Computed values

formula  symmetry  system  theory  result
ordered Cd$_{0.5}$Zn$_{0.5}$S  P3m1  on the lattice of CdZnSe2  PBE  theoretical direct gap E$_{g}$,dir 0.941 eV
Ni$_{5}$Zn$_{4}$Si  P4/mmm  -  PBEsol  electronic DOS in a window of about ±0.2 eV centered on the Fermi energy 0.390 states/eV per atom